Simulation summary

At the ωB97M-V/SMD//B3LYP-D4 level, the aqueous cleavage of the Si-N bond of Si(NH2)(OH)2-NHSiH3 (a cluster model of silicon nitride) by HO2⁻ (keeping its O-O bond) (3 further explicit waters, etchant at 1 mol/L, associative path) (remark: this method missed its lab check) shows an electronic energy of the pre-reaction complex with respect to the separated reactants of -68.9 kJ/mol, a ΔE_elec of TS1 (Si-O formation) vs. separated reactants of -33.2 kJ/mol, an electronic energy of INT1 (adduct) relative to the isolated reactants of -65.0 kJ/mol, an electronic energy of the second saddle point (H transfer) relative to the separated-reactant asymptote of -29.9 kJ/mol, a relative electronic energy of the second intermediate (adduct, separated reactants set to zero) of -45.8 kJ/mol and an electronic energy ΔE of the third TS (rupture of the Si–N bond) measured from the isolated reactants of -33.5 kJ/mol.
At the r²SCAN on HSE06 geometries level, arsenic on a lattice site paired with beryllium on a lattice site in diamond (carbon) (charge 0, spin 1/2, about C3v symmetry, nucleus: C with 4 C at 1.52 to 1.55 Å, 2.71 Å from the atom with the most spin, mean of 3 alike) shows a net unpaired spin inside the atomic Voronoi polyhedron of 0.015 electrons.